First-principles data

amorphous InGaZnO4 of low density (4.75 g/cm³), Zn atom (neighbours O at 1.92 and 1.94 Å; H at 1.53 Å; nearest metal Zn at 2.87 Å; 1.53 Å from the defect) at an O vacancy holding one H (charge -1; as H on metal; the missing O was bonded to 2 In and 1 Zn; nearest metals In at 1.4 Å, In at 2.4 Å, Zn at 2.6 Å, Ga at 3.1 Å and In at 3.7 Å); HSE06 ΔSCF on r2SCAN geometries (remark: not checked against measurements; a learned potential made the glass; metals trap two of the electrons, and in HSE06 such forms are almost never as stable as charge +1; without the cell's charged background, about 0.2 eV higher per unit of positive charge); core-level Zn 2p binding-energy shift (relative to its element's mean in the defect-free film) -0.84 eV